Computed values

Formula  System  Method  Remark  ν_imag(TS) (lower bound) [cm⁻¹]
a-SiO2 with 4.1 surface OH sites per nm²  etch step (*O)Si(OH)3 + HCOOH(g) → *OH + Si(OCHO)(OH)3(g) (HCOOH breaking the last Si-O back bond; once the site has reacted with 2 H2O), at the Si atom initially coordinated to four O atoms at 1.61, 1.61, 1.63 and 1.65 Å, breaking the 1.63 Å bond, 1.45 nm² supercell  r2SCAN+rVV10  one patch of a glass that a learned potential made; one site of one small amorphous model; the surface is metastable, as it has a lower form; so low a frequency is only rough  177